First-principles data

RuCu2Al6 [I4/mmm] (+3% biaxial strain in the (001) plane, other dimensions held) was studied in PBEsol, where its ⟨d_NN⟩ equals 2.534 Å, its shortest Ru nearest-neighbour distance equals 2.543 Å and its longest Ru–X distance (X = first-shell neighbor) equals 2.543 Å. Within PBEsol, MgAuSn [F-43m] (on the lattice of MgCuSn) is found to have a ⟨d_NN⟩ of 2.664 Å and an average of the 8 shortest interatomic distances from the Au site of 2.664 Å. Within PBEsol, zircon-type ScPO4 (+1% biaxial strain in the (001) plane, other dimensions held) is found to have a ⟨d_NN⟩ of 1.654 Å, a shortest P nearest-neighbour distance of 1.549 Å and a longest P–X distance (X = first-shell neighbor) of 1.549 Å. Within r²SCAN, Hf8C3N3 [C2/m] (+2% biaxial strain in the (001) plane, other dimensions held) is found to have a ⟨d_NN⟩ of 2.252 Å, a shortest Hf nearest-neighbour distance of 2.207 Å and a longest Hf–X distance (X = first-shell neighbor) of 2.363 Å.